| crystal | symmetry | case | method | remark | result |
|---|---|---|---|---|---|
| decomposition of adsorbed Ir(CH₂CHCH₂)(CH₂CHCH) to adsorbed Ir(CH₂CHCH₂) and adsorbed CH₂CHCH on Al/Ir-terminated IrAl(110) | - | - | harmonic transition-state theory on RPBE//rev-vdW-DF2 | - | log10 of the rate constant of the forward reaction in s⁻¹ at 200 °C 1.7; log10 of the rate constant of the forward reaction in s⁻¹ at 300 °C 3.8; log10 of the rate constant of the forward reaction in s⁻¹ at 400 °C 5.3; log10 of the reverse rate constant in s⁻¹ at 300 °C, per site at unit coverages 9.0 |
| Sn-for-Bi substitution in a freestanding monolayer of BiOCl | - | - | r²SCAN+rVV10 with spin–orbit coupling | one charge is never the lowest in HSE06 (negative U); such values missed their lab check | (+/0) donor level above the valence band 1.95 eV; (+/0) donor level below the conduction band 0.90 eV; absolute (+1/0) transition level (vacuum level = 0) -5.79 eV; (0/-) acceptor level above the valence band 1.56 eV; (0/-) acceptor level below the conduction band 1.29 eV; absolute (0/-1) transition level (vacuum level = 0) -6.18 eV |
| the reaction SiBr2I* → SiBrI* + Br* on Si-terminated NbSi2(10-12) | - | - | harmonic transition-state theory on rev-vdW-DF2 | this method missed its lab check on barriers | log10 of the rate constant of the forward reaction in s⁻¹ at 200 °C 9.8; log10 of the rate constant of the forward reaction in s⁻¹ at 300 °C 10.3; log10 of the rate constant of the forward reaction in s⁻¹ at 400 °C 10.6; log10 of the reverse rate constant in s⁻¹ at 300 °C, per site at unit coverages 6.6 |
| 2H-MoSe₂ | P6₃/mmc | B atom occupying a Se lattice site | r²SCAN+rVV10 with HSE06 band edges | - | ZPL energy for electron capture by the 0 charge state 1.10 eV; relaxation energy E_rel (electron capture, initial charge 0) 0.09 eV; average phonon energy for electron capture in charge state 0 49 meV; S (Huang–Rhys, lower bound) for e⁻ capture at q = 0 1.9; classical electron capture barrier ΔEb (initial charge 0) 2.66 eV; FWHM at room temperature of the luminescence from electron capture by a centre of charge 0 0.19 eV |
| aqueous cleavage of the Si-O bond of Si(OH)F2-OSiH3 (a cluster model of SiO2) by water (helped by acetic acid) | - | 3 further explicit waters, etchant at 1 mol/L, associative path | PBE0-D3(BJ)/SMD//B3LYP-D4 | this method missed its lab check; the change with temperature is unreliable | log10(k_Eyring/s⁻¹) per bond at 80 °C with 1 mol/L etchant 5.3 |
| the reaction Zn(C2H5)(acac)* → Zn(acac)* + C2H5* on Ni(111) | - | acac: acetylacetonate | RPBE//rev-vdW-DF2 | no saddle, as the path falls straight to the products | maximum energy along the proposed reaction path, relative to the gas-phase reactant 1.00 eV |
| gaseous MnH(CO)4⁺ | - | cation of: tetracarbonylhydridomanganese | ωB97M-V//ωB97X-D3(BJ) | a ground state's spin is unsure | ground-state spin multiplicity (2S + 1) 4 |
| orthorhombic TiSi₂ | Fddd | (100)-oriented surface, C54 structure, axes b < a < c, 16.5 Å slab, relaxed in the 1×1 cell, cut between atomic planes 0.62 Å apart, with Si outermost on both sides, for the Ti atom 0.62 Å below the outermost atom | r2SCAN | r2SCAN probably overstates the clean faces' magnetism | atomic displacement along the outward surface normal from the bulk-truncated position -0.06 Å; lateral atomic relaxation from the bulk-truncated position 0.10 Å; QTAIM atomic charge 1.24 e; d_min(Ti-Si) 2.545 Å; local magnetic moment 0.28 Bohr magnetons |
| amorphous SiO₂ surface bearing 4.1 OH groups per nm² | - | reaction O-H* + MoF6 → O-MoF5* + HF at a full inhibitor layer of trimethoxy(propyl)silane (bound by Si(nPr)(OMe)3 + H* → SiC5H13O2* + CH4O; 2.8 per nm²), less one molecule per cell,, 1.45 nm² cell, gas at 10 Pa | transition-state theory on optB88-vdW//r²SCAN+rVV10 | not checked against measurements; one patch of a glass that a learned potential made; the slab has a lower form; with estimated vibrations | Arrhenius activation energy Ea with the adsorbed state as initial state, T = 400 °C 1.03 eV; log10 of the forward rate constant from the adsorbed state (s⁻¹) at 400 °C 3.4; common logarithm of the rate coefficient for the reverse process (per second) at 400 °C 8.0; log10 of the reaction probability per surface collision at 400 °C -7.9 |
| Si₃₆N₂₂C₂₈H₅₄ model of a-SiCN:H at 39 at% H | - | one CH4 molecule, at one cell's lowest site, centred 2.33 Å from the nearest atom of the undisturbed glass, closest contact H to H 2.15 Å, at rest | r²SCAN+rVV10 | the glass is a bond-switching model | 7th highest harmonic frequency from the guest-only partial Hessian 1320 cm^-1; 8th highest harmonic frequency from the guest-only partial Hessian 1320 cm^-1; 9th highest harmonic frequency from the guest-only partial Hessian 1310 cm^-1; 10th highest harmonic frequency from the guest-only partial Hessian 330 cm^-1; 11th highest harmonic frequency from the guest-only partial Hessian 260 cm^-1; 12th highest harmonic frequency from the guest-only partial Hessian 230 cm^-1 |
| clean NiAl(110) | - | Cl atom (bonded to Al, and to Al of the surface) of intact adsorbed AlMe2Cl, coverage 1.08 per nm² | RPBE ΔSCF on r²SCAN+rVV10 geometries | its lab check passed, but had no case like this | BE(Cl 2p3/2) relative to the Fermi edge with single-line experimental calibration 198.69 eV |
| gaseous H2Se | - | name: hydrogen selenide | ωB97M-V//ωB97X-D3(BJ) | - | energy of the optimised cation relative to the vertically ionised molecule 0.00 eV |
| amorphous InGaZnO4 of low density (4.75 g/cm³) | - | Zn atom (bonded to 3 O; 3.21 Å from the defect) at an O vacancy holding one H (charge -1; as H on metal; the missing O was bonded to 1 In and 2 Ga; nearest metals Ga at 1.6 Å, Ga at 1.8 Å, In at 2.3 Å, Zn at 3.2 Å and Zn at 3.2 Å) | HSE06 on r²SCAN geometries | such values missed their lab check; a learned potential made the glass; metals trap two of the electrons, and in HSE06 such forms are almost never as stable as charge +1 | QCC C_Q for Zn-67 51.7 MHz |
| bare Cu(111) | - | reaction SiH2(NEt2)2 → C8H21N2Si* + H* (by C-H scission; SiH2(NEt2)2 = bis(diethylamino)silane), 1.48 nm² cell, gas at 10 Pa | transition-state theory on optB88-vdW//r²SCAN+rVV10 | r2SCAN+rVV10 missed its lab check on sticking probabilities; with estimated vibrations | log10 of the forward rate constant from the adsorbed state (s⁻¹) at 250 °C 4.8 |
| wurtzite Al0.67Sc0.33N with Ga on 16.7% of the cation sites | - | (0001) film at -2% biaxial strain, one quasi-random Al24Sc16Ga8N48 cell, single domain | r²SCAN+rVV10 | - | clamped-ion term e33^(0) -0.74 C m⁻²; internal-relaxation part of the piezoelectric stress coefficient e33 2.37 C m⁻²; clamped-ion elastic constant C33 393 GPa |
| gaseous MoO2H2 | - | name: dihydridodioxomolybdenum | ωB97X-D3(BJ) | - | zero point energy (ZPE) 0.561 eV; lowest harmonic vibrational frequency 371 cm^-1; highest harmonic vibrational frequency 1974 cm^-1 |
| Rh(CH₂CHCH₂)(CH₂CHCH)* fragmentation step giving Rh(CH₂CHCH₂)* + CH₂CHCH* on an Rh(111) slab | - | - | optB88-vdW//rev-vdW-DF2 | the same calculation in rev-vdW-DF2 missed its lab check; the saddle has no imaginary mode on a rigid slab | activation energy from the adsorbed reactant 0.43 eV |
| bare TiN(100) vs. a-SiO₂, σ(OH) = 4.1 nm⁻² | - | initial uptake of (1-ethyl-1,4-cyclohexadiene)(ethylbenzene)ruthenium after the inhibitor butanal (100 Pa; a full layer wherever it stays), precursor at 10 Pa | transition-state theory on rev-vdW-DF2//r²SCAN+rVV10 (no better than guessing on published processes) | this method missed its lab check on sticking probabilities; first steps on ideal surfaces, not a film's selectivity; one patch of a glass that a learned potential made; the limits are for a further step that takes 1 s or no time; the reference surface relaxed to a lower form; the slab has a lower form; this approach missed its lab check on selectivity; uptake on SiO2 is rough; uptake on TiN(100) may be too low | lower limit of lg(r_TiN(100)/r_SiO₂) at 150 °C -62.9; lower limit of lg(r_TiN(100)/r_SiO₂) at 250 °C -50.9; lower limit of lg(r_TiN(100)/r_SiO₂) at 350 °C -42.6; upper limit of the common logarithm of the ratio of the uptake rate on the (100) surface of TiN to that on SiO₂ at 150 °C -56.8; upper limit of the common logarithm of the ratio of the uptake rate on the (100) surface of TiN to that on SiO₂ at 250 °C -43.1; upper limit of the common logarithm of the ratio of the uptake rate on the (100) surface of TiN to that on SiO₂ at 350 °C -35.4 |
| 5-coordinate surface site on α-AlF₃(011̄2) | - | reaction Al* + 3 F* + 3 HCOOH(g) → Al vacancy + Al(HCOO)3(g) + 3 HF(g) at a top Al atom (originally bonded to 5 F), 1.92 nm² cell | rev-vdW-DF2//r²SCAN+rVV10 | r2SCAN+rVV10 missed its lab check on which materials etch | overall reaction energy per atom removed 4.77 eV |
| gaseous N,N'-diisopropylacetamidine (HiPr-amd) | - | C atom (bonded to 3 H and C; C-C 1.51 Å), isolated molecule | r²SCAN+rVV10 | - | bond distance R(C–H) 1.09 Å |
| monoclinic (P21/c) Hf0.5Zr0.5O2 with Ti on 6.25% of the cation sites | - | clamped to the polar phase's (111) plane at -2% biaxial strain, in its own lowest orientation, one quasi-random Hf15Zr15Ti2O64 cell | r²SCAN+rVV10 | the monoclinic phase is strongly distorted | crystallographic density 7.832 g/cc; effective phonon frequency of the polar modes 316 cm^-1 |
| gaseous MnMe2 | - | name: dimethylmanganese | ωB97M-V//ωB97X-D3(BJ) | - | Mn 4s character of the added electron's orbital in the geometry-optimised anion 46 %; Mn 3d character of the added electron's orbital in the geometry-optimised anion 36 %; excess-electron orbital weight outside the occupied free-atom shells (relaxed anion) 13 %; r_rms (added-electron orbital, anion at its optimized geometry) 2.5 Å |
| gas-phase reaction e + Hf(NH₃) → Hf⁺ + NH₃ + 2e | - | - | B2GP-PLYP-D3(BJ)//ωB97X-D3(BJ) | not checked against measurements; an atom's spin-orbit lowering may be too small | Eth (thermochemical, 0 K) 7.10 eV |
| bare monoclinic WO3(001) | - | ordered monolayer of the amine C12H27N (R-NH2 → RNH2*, R = dodecyl), 1.84 molecules per nm², 1 per cell | optB88-vdW on rev-vdW-DF2 geometries | not checked against measurements | per-molecule reaction energy ΔEr (from the uncoated surface and gaseous reactant, ΔEr < 0 favorable) -2.83 eV |